Calculated properties

SiCl₄ adsorbed on the Ru(0001) surface / rev-vdW-DF2 / shortest Cl-Ru distance (adsorbate Cl, surface Ru): 2.65 Å / longest intra-adsorbate Cl-Si bond length: 2.06 Å